Computed values

When cubic Ir1 Rh1 Y2 in Fm-3m is calculated with HSE06, the DOS within ~0.4 eV of E_F is 0.296 states/eV per atom.